Simulation summary

According to OFR2, RbPbRhF₆ (F4̄3m, no. 216) (at 2 GPa) has a theoretical min. direct gap of 2.094 eV.
At the HSE06+D3(BJ) level, V₂Pt₂Se₇Te (P3m1, no. 156) (ISPIN = 1) shows a theoretical VBM–CBM gap of 0.00 eV.
At the hybrid DFT (HSE06) level, Sr3WO6 (C2/m) (-1% biaxial strain in the (010) plane) shows a theoretical VBM–CBM gap of 4.46 eV.
At the PBEsol+DMFT level, Mn₂Pd₄InAs (R3̄m, no. 166) shows a theoretical VBM–CBM gap of 0.00 eV.